First-principles data

At the DFT-PBEsol level, Sr5N2SeS in #8 shows an electron band mass of 0.25 m₀. According to DFT-PBEsol, the (100) facet of SnGe4Si in #119 (8.2 Å film, hydrogen-capped) has a calculated VBM–CBM gap of 0.73 eV.